According to HSE06 on r2SCAN+rVV10 geometries, an unsupported 2-cation-layer (001) slab cleaved from ferroelectric o-HfO<sub>2</sub> (Pca21) (polar c axis, OH⁻ groups added to the positive face and H⁺ ions to the negative face, 1 of each per 26 Å² surface cell) (remark: not checked against measurements; rough, as the bare film leaves this phase) has a reaction energy relative to the bare film per pair of charges added to the surfaces, with uptake of H<sub>2</sub>O (negative if favorable) of -0.347 eV. According to LDA on r2SCAN+rVV10 geometries, an unsupported 8-cation-layer (001) slab cleaved from ferroelectric o-ZrO<sub>2</sub> (Pca21) (P<sub>s</sub> along c, 1×2 surface mesh, O²⁻ added to and removed from the positive and negative faces respectively, 1 each per 53 Å² cell) (remark: not checked against measurements; rough, as the bare film leaves this phase) has an E(film with charges on its faces) − E(bare film), per charge pair of 1.379 eV. At the PBEsol on r2SCAN+rVV10 geometries level, a freestanding Hf<sub>0.5</sub>Zr<sub>0.5</sub>O<sub>2</sub> membrane with (112) faces and 8 cation layers, derived from the tetragonal P42/nmc polymorph (Miller indices referred to a 3.6 × 3.6 × 5.2 Å cell, alternating Hf and Zr planes, 3 NH<sub>3</sub> adsorbed per 37 Å² cell on each surface) (remark: not checked against measurements; it may have no barrier to the lower form; rough, as the bare film leaves this phase; only metastable) shows a ΔE per adsorbed NH<sub>3</sub> with respect to the clean film (negative when adsorption is favored) of -0.808 eV.